r²SCAN predicts that Sc2Ni4Cu2Ga5 (space group Pm-3) has a bulk modulus B<sub>0</sub> of 137 GPa.